* IrBiSe in P213, +1.6% uniaxial strain along [111]: HSE a 6.324 angstrom, density 12.62 g/cm³, average nearest-neighbor distance 2.595 angstrom, shortest bond length from Se to its first coordination sphere 2.540 angstrom, longest Se–neighbour distance in the first coordination sphere 2.744 angstrom, mean transverse strain ε_trans -0.418 %; vs measured: unstrained IrBiSe (pyrite type, P213): a = 6.29 Å (298 K, ordered), density 12.82 g/cm³ (298 K, ordered, X-ray density)